* RbInO2 (R-3m), carriers: electrons: a thermal average over PBEsol's bands (fitted to HSE06's) conduction-band conductivity mass m*σ based on HSE06 band energies 0.311 mₑ
* rosiaite-type calcium metaantimonate, carriers: electrons: a thermal average over PBEsol's bands (fitted to HSE06's) conduction-band conductivity mass m*σ based on HSE06 band energies 0.419 mₑ
* rhombohedral YCsO2 (#166), carriers: electrons: a thermal average over PBEsol's bands (fitted to HSE06's) conduction-band conductivity mass m*σ based on HSE06 band energies 0.500 mₑ
* tetragonal AuRbTe2 (#127): a thermal average over PBEsol's bands (fitted to HSE06's, with spin-orbit coupling) conduction-band conductivity mass m*σ based on HSE06 band energies 0.646 mₑ